Within r2SCAN, Cu2InBSe4 (I-4) is found to have a volume of 20.6 Å³ per atom.
AgAlSiO4 (I-4) (T/K = 300) was studied in r2SCAN, where its lattice thermal conductivity equals 4.0 W/(m K), its isotopically pure lattice thermal conductivity equals 4.0 W/(m K), its lattice thermal conductivity in 100 nm grains equals 3.1 W/(m K), its lattice thermal diffusivity equals 1.9 mm²/s, its isochoric heat capacity equals 2.07 MJ/(m³ K) and its heat capacity weighted anharmonic linewidth percent of frequency equals 2.8.